First-principles data

With r2SCAN meta-GGA, we obtain for interstitial S in SrNb8O14 (space group Pbam) an excess volume of the cell with one added S atom over the pristine cell of 7.9 Å3 and a Δμ_tot of the cell upon incorporation of a single S atom of 2 Bohr magnetons.